First-principles data

1. surface obtained by adding 13.5 F atoms per nm² to pristine Si(100) with tilted dimers in p(2×2) order, one impact of a neutral 25 eV Ar atom, incident along the normal, aimed at a point 0.1 Å from the highest atom, which is F, on a line that passes 0.10 Å from F 1.0 Å above the top and 1.01 Å from Si 0.2 Å below the top, slab at 0 K: r²SCAN molecular dynamics (remark: one trajectory, not a mean) nearest approach of the impinging particle to any fluorine atom 1.54 Å, nearest approach of the impinging particle to any silicon atom 2.49 Å, max. recoil KE of any Si slab atom 10.03 eV, max. recoil KE of any F slab atom 17.64 eV